Simulation summary

Calculations on a neutral B vacancy defect in BaGa2B2O7 (Cmcm, no. 63) (periodic cell with 24 atoms) with BLYP yield a total magnetization of the cell of 3 μB and a maximum local spin moment of 0.995 μB.
With rVV10, we obtain for Sb substituting for S (site 1 of 3) in orpiment (As2S3) (P21/c) (1 in 24) a total magnetization of the cell of 1 μB and a maximum local spin moment of 0.308 μB.
With DFT-PBEsol, we obtain for O replacing F (4-fold site) in Rb2KMnF6 (I4/m, no. 87) (1/18 substitution) a total magnetization of the cell of 11 μB and a maximum local spin moment of 3.338 μB.
Calculations on neutral Mo on the Te site in Mo2S3Te (Pmc21, no. 26) (periodic cell with 24 atoms) with DFT-r2SCAN yield a total magnetization of the cell of 2 μB and a maximum local spin moment of 1.996 μB.
Calculations on Ru replacing Fe (site 2 of 2) in LiFeO3 (P1, no. 1) (1/6 substitution) with OFR2 (remark: not the ground state) yield a total magnetization of the cell of 14 μB and a maximum local spin moment of 2.082 μB.
Calculations on Pt replacing Cu in wurtz-stannite MgCu2SiS4 (Pt doping level: 12.5%) with optB88-vdW yield a total magnetization of the cell of 0.998 μB and a maximum local spin moment of 0.362 μB.
With DFT-r2SCAN, we obtain for Cr replacing Ti in rhombohedral BaTiO3 (Cr doping level: 25%) a total magnetization of the cell of 2 μB.
Calculations on Sb substituting for Si in CaZrSi2O7 (C2) (1 in 6) with DFT-r2SCAN yield a total magnetization of the cell of 1 μB and a maximum local spin moment of 0.236 μB.
With DFT-r2SCAN, we obtain for neutral Cu on the S site in Cu2ZnGeS2Se2 (Fmm2, no. 42) (periodic cell with 40 atoms) a total magnetization of the cell of 0.996 μB and a maximum local spin moment of 0.131 μB.
With DFT-r2SCAN, we obtain for neutral Bi on the Mo site (5-fold site) in CuBiMo2O8 (P1, no. 1) (periodic cell with 36 atoms) (remark: doubtful) a total magnetization of the cell of 1 μB.
Calculations on Al replacing Ge in Ge2SiN4 (I-42d, no. 122) (Al doping level: 12.5%) with mTASK yield a total magnetization of the cell of 1 μB and a maximum local spin moment of 0.085 μB.
With r2SCAN+rVV10, we obtain for Fe replacing Zn (next to 3 Se and 1 Te) in Zn5Se4Te (Cm, no. 8) (1/15 substitution) a total magnetization of the cell of 4 μB and a maximum local spin moment of 3.409 μB.
With r2SCAN+D3(BJ)-ATM, we obtain for Te substituting for Zn (site 1 of 2) in Zn3V2O8 (Cmce) (1 in 6) a total magnetization of the cell of 2 μB and a maximum local spin moment of 0.762 μB.
With HLE17, we obtain for Pd substituting for Cu in AgCu2PS4 (Pmn21) (25% Pd) a total magnetization of the cell of 1.001 μB and a maximum local spin moment of 0.464 μB.
With r2SCAN+D3(BJ)-ATM, we obtain for Br replacing O (2-fold site) in palmierite-type Ba3Nb2O8 (1/16 substitution) a total magnetization of the cell of 1 μB and a maximum local spin moment of 0.411 μB.
With DFT-r2SCAN, we obtain for a neutral Ag vacancy defect in Cs3AgF4 (Immm, no. 71) (periodic cell with 32 atoms) a total magnetization of the cell of 1 μB and a maximum local spin moment of 0.455 μB.
With r2SCAN+rVV10, we obtain for a neutral Te vacancy (next to 6 Bi) in Ge2Bi2S2Te3 (R3m) (36-atom cell) a total magnetization of the cell of 0.068 μB and a maximum local spin moment of 0.023 μB.
With r2SCAN+D3(BJ)-ATM, we obtain for Rh replacing Ge (site 1 of 3) in triclinic CaGe2O5 (1/8 substitution) a total magnetization of the cell of 1 μB and a maximum local spin moment of 0.491 μB.
Calculations on Mo substituting for Hg in HgTe (P3221) (1 in 12) with SOGGA (remark: doubtful) yield a total magnetization of the cell of 2.002 μB.
Calculations on Rb replacing Ba in BaGd2PdO5 (P4/mbm, no. 127) (1/4 substitution) with DFT-PBEsol yield a total magnetization of the cell of 55 μB and a maximum local spin moment of 6.831 μB.
Calculations on a neutral Al vacancy in Y2InAlN4 (Pm) (32-atom cell) with DFT-PBEsol yield a total magnetization of the cell of 3 μB and a maximum local spin moment of 0.504 μB.
With WC, we obtain for a neutral Mg vacancy in MgZnO2 (I-42d) (under +0.75% of biaxial strain in the (001) plane, 32-atom cell) a total magnetization of the cell of 2 μB and a maximum local spin moment of 0.415 μB.
Calculations on neutral interstitial Ni in Ba2La2NiTe2O12 (R-3, no. 148) (periodic cell with 38 atoms) with DFT-r2SCAN (remark: doubtful: the moment doesn't fit the electron count, so bands are partly filled on this k-mesh) yield a total magnetization of the cell of 4.132 μB and a maximum local spin moment of 1.468 μB.
Calculations on S replacing F in SrMnF6 (R-3m, no. 166) (1/24 substitution) with SOGGA (remark: doubtful: the moment doesn't fit the electron count, so bands are partly filled on this k-mesh) yield a total magnetization of the cell of 12.21 μB and a maximum local spin moment of 2.695 μB.